Calculated properties

With r2SCAN, we obtain for Sr2La3Ti2V2N10 (I4/mmm) a shear elastic modulus of 76 GPa and a tensile modulus of 193 GPa.
Calculations on CdMg₅O₆ (No. 12) with r2SCAN yield a net spin moment of 0.00 μB per atom.
With r2SCAN, we obtain for the (112) surface plane of Mo₂Si (No. 140) an E_vac − EF of 4.16 eV.
With r2SCAN, we obtain for BaN₂ (barium pernitride) (No. 136) a calculated band gap of 0.11 eV.
With r2SCAN, we obtain for Ba₃Ge₄O₆ (No. 2) a cell volume per atom of 19.0 Å³ per atom.
Calculations on Co₂MnZr₃O (No. 227) with r2SCAN yield a heat of formation of -0.98 eV per atom.
With r2SCAN, we obtain for Mg3FeRu3Sb2TeO20 (Cmm2) a stabilisation energy of the lowest-energy order found (collinear or non-collinear) with respect to the candidate's own magnetic order of 0.0 meV per magnetic atom, an energy gain of noncollinear order at fixed geometry of 0.0 meV per magnetic atom, an E(lowest collinear) − E(noncollinear) of 0.0 meV per magnetic atom, an energy gain of noncoplanar order over the lowest coplanar or collinear state of 0.0 meV per magnetic atom, an energy of the FM state above the lowest magnetic order (collinear or noncollinear) of 0.0 meV per magnetic atom and a magnetisation with non-collinear order allowed of 0.12 T.
With r2SCAN, we obtain for RuAlO₄ (No. 113) a shear elastic modulus of 115 GPa and a tensile modulus of 297 GPa.
With r2SCAN+rVV10, we obtain for GeW₂O₆ (No. 11) a net spin moment of 0.00 μB per atom.
With r2SCAN+rVV10, we obtain for Al₈Pd₂NiCoFe₄ (No. 139) a calculated band gap of 0.00 eV.
With spin-polarised G₀W₀@HSE06 (with r2SCAN+U's spin-orbit coupling added), we obtain for CuHgO2 (C2/m) (start: HSE06) a fundamental gap from one-shot GW on top of HSE06 including spin–orbit effects of 2.69 eV, a splitting between majority- and minority-spin CBMs (HSE06-based G0W0, SOC included) of 0.00 eV and an energy of the lowest unoccupied d state above the CBM (G0W0 on HSE06, with SOC) of 0.75 eV.
With the learned potential PET-MAD, at its own relaxed structure and not DFT's, we obtain for InMg₃N₃ (No. 160) a mean atomic volume of the MLFF-optimized structure of 13.40 Å³ per atom, a MLIP formation energy (MLIP-relaxed structures) of -0.573 eV per atom and an energy relative to competing phases from a machine-learning potential at its own optimized geometries of 115 meV/atom.